Computed values

| Compound | Space group | Theory | Remark | Result |
|---|---|---|---|---|
| orthorhombic CBTSe | Ama2, no. 40 | r²SCAN with spin–orbit coupling | The undoped crystal's own electrons and holes change the coefficient by 10 μV/K or more up to 10¹⁹ per cm³ at 900 K, and the second set's often at heavier doping and lower temperature too. Those values, of which some even have their sign reversed, hang on the gap, and on giving electrons and holes the same relaxation time. r2SCAN usually makes a gap too narrow. HSE06 gives these bands a gap of 1.50 eV | intrinsic carrier concentration at 600 K 3e+16 per cm³; intrinsic carrier concentration at 900 K 1.1e+18 per cm³ |
| orthorhombic lutetium tritelluride | Cmcm, no. 63 | r²SCAN with spin–orbit coupling | The undoped crystal's own electrons and holes change the coefficient by 10 μV/K or more up to 10²⁰ per cm³ at 300 K, up to 10²¹ at 600 K and up to 10²¹ at 900 K, and the second set's often at heavier doping and lower temperature too. Those values, of which some even have their sign reversed, hang on the overlap, and on giving electrons and holes the same relaxation time. r2SCAN can close a real gap | intrinsic carrier concentration at 300 K 4.6e+21 per cm³; intrinsic carrier concentration at 600 K 4.6e+21 per cm³; intrinsic carrier concentration at 900 K 4.6e+21 per cm³ |
| NaAuO2 | Cmcm | r²SCAN with spin–orbit coupling | - | intrinsic carrier concentration at 900 K 3.1e+16 per cm³ |
| orthorhombic LaInSe$_2$ | Amm2, no. 38 | r²SCAN with spin–orbit coupling | The undoped crystal's own electrons and holes change the coefficient by 10 μV/K or more up to 10¹⁸ per cm³ at 300 K, up to 10¹⁹ at 600 K and up to 10²⁰ at 900 K, and the second set's often at heavier doping and lower temperature too. Those values hang on the gap, and on giving electrons and holes the same relaxation time. r2SCAN usually makes a gap too narrow. HSE06 gives these bands a gap of 0.32 eV | intrinsic carrier concentration at 300 K 4.3e+17 per cm³; intrinsic carrier concentration at 600 K 7.4e+18 per cm³; intrinsic carrier concentration at 900 K 2.5e+19 per cm³ |
| orthorhombic RbCu$_2$TaTe$_4$ | Ama2, no. 40 | r²SCAN with spin–orbit coupling | The undoped crystal's own electrons and holes change the coefficient by 10 μV/K or more up to 10¹⁸ per cm³ at 900 K, and the second set's often at heavier doping and lower temperature too. Those values hang on the gap, and on giving electrons and holes the same relaxation time. r2SCAN usually makes a gap too narrow. HSE06 gives these bands a gap of 1.70 eV | intrinsic carrier concentration at 900 K 1.3e+17 per cm³ |
| β-CdP2 | P43212 | r²SCAN with spin–orbit coupling | - | intrinsic carrier concentration at 900 K 9.7e+15 per cm³ |
| orthorhombic CaYCuSe$_3$ | Cmcm, no. 63 | HSE06 with spin–orbit coupling | - | intrinsic carrier concentration at 900 K 1.2e+15 per cm³ |
| CdC10N2H8I2 | Cmmm | r²SCAN with spin–orbit coupling | - | intrinsic carrier concentration at 900 K 6.5e+15 per cm³ |